DFT results

r2SCAN-L run on orthorhombic Cu2GeSe3 in Imm2 (remark: doubtful: it includes the strain energy of another functional's geometry) finished: formation energy = -0.26 eV per atom [experimental value: formation enthalpy -173.9 kJ/mol, or -0.3004 eV/atom (298 K, EMF)]